Computed values

reaction Ru(cyclo[C(CH(CH2)(CH3))CHCHC(CH3)CHCH])* → Ru* + cyclo[C(CH(CH2)(CH3))CHCHC(CH3)CHCH]* on Ru(10-15)
functional: harmonic transition-state theory on RPBE//rev-vdW-DF2
remark: the barrier may be far too high, as the path may not begin at the reactant's lowest pose
log10 of the forward rate constant in s⁻¹ (200 °C): 2.0
log10 of the forward rate constant in s⁻¹ (300 °C): 4.0
log10 of the forward rate constant in s⁻¹ (400 °C): 5.4
log10 of the backward rate constant in s⁻¹ (300 °C, per site at unit coverages): 4.0